DFT results

PBEsol gives a neutral Ga vacancy in In2GaP3 (Imm2) (30-atom cell, from the pure elements) an E_form of 4.3 eV. LDA predicts that a neutral missing Sn atom (v_{Sn}) in tantalum tin selenide (TaSnSe4) (P2/m) (24-atom host supercell, chemical potentials taken from the elemental phases) (remark: doubtful: it includes the strain energy of another functional's geometry) has an E_form of 2.1 eV. PBE predicts that a neutral missing Mg atom (v_{Mg}) (next to 4 Te) in Mg2Zn3SeTe4 (Cm) (30-atom host supercell, chemical potentials taken from the elemental phases) has an E_form of 3.3 eV. LDA predicts that a neutral C interstitial (C_{i}) in hexagonal titanium diboride (24-atom supercell, B-rich conditions) (remark: doubtful: it includes the strain energy of another functional's geometry) has an E_form of 5.6 eV.